Calculated properties

With r²SCAN, we obtain for a (11-20)-oriented surface of rhombohedral cesium hexafluoroiodate(V) [No. 148] (film thickness 12.2 Å) a mean distance to the nearest neighbour of 2.100 Å, a distance between the film's outermost nuclei of 10.59 Å and a shortest distance between two atoms of 1.893 Å.

With GGA-PBEsol, we obtain for a neutral vacancy on the O sublattice (V_O) in trigonal RuTlTeO6 [No. 149] (27-atom cell, μi = μi(pure element)) a formation energy of 2.20 eV.